Calculated properties

crystal, system, functional, remark, core-level Hf 4f binding-energy shift (relative to the perfect crystal) [eV]
monoclinic hafnium oxide, "Hf self-interstitial (Hf_i), charge +4, atom: Hf with 7 O at 1.96 to 2.36 Å and 1 Hf at 2.67 Å, bonded to the defect's own Hf", HSE06 ΔSCF on r²SCAN geometries, "such values missed their lab check, which had only other elements; the frozen core may make Hf's shifts 10 to 20% too large", 0.98